DFT results

Crystal	Symmetry	System	Functional	Remark	Result
BiSnIn	No. 216	-	DFT-r2SCAN	-	volume 33.7 Å³/atom
BiScS	No. 129	-	vdW-DF3-opt2	-	density of states within about 0.2 eV of the Fermi level 0.132 states/eV per atom
TiWTa2C2	No. 6	-	LAK	doubtful: it includes the strain energy of another functional's geometry	formation energy -0.59 eV/atom
Pt6ZrSi4	No. 187	on the lattice of ZrNi6Si4	DFT-r2SCAN	-	theoretical band gap 0.00 eV
Re2SSeTe2	No. 160	-	TASK	-	density of states within about 0.2 eV of the Fermi level 0.446 states/eV per atom; spin polarisation near the Fermi level 81.24 %; largest spin moment on one atom 1.191 μB
Pd2B	No. 58	+2% uniaxial strain along [001]	DFT-PBEsol	-	lowest optical phonon at the zone centre (negative if imaginary) 99.13 cm⁻¹
Sr2F2ClBr	P4mm	on the lattice of Ba2F2ClBr	WC	-	theoretical smallest direct gap 4.589 eV
AgSr4As	No. 10	-	rVV10	-	lowest optical phonon at the zone centre (negative if imaginary) 37.06 cm⁻¹
ReTa	No. 221	-	DFT-PBEsol	-	bulk modulus 306 GPa
Sn2ZrSe6	No. 12	-	DFT-HSE06	-	theoretical band gap 0.71 eV
CdBeSe2	No. 115	+1% biaxial strain in the (001) plane, other dimensions held	DFT-PBEsol	-	energy relative to the unstrained cell 1.717 meV/atom; mean in-plane stress, positive in tension 1.270 GPa
Al3InN2As2	No. 8	on the lattice of GaAl3N2As2	DFT-HSE06	-	density of states within about 0.2 eV of the Fermi level 0.012 states/eV per atom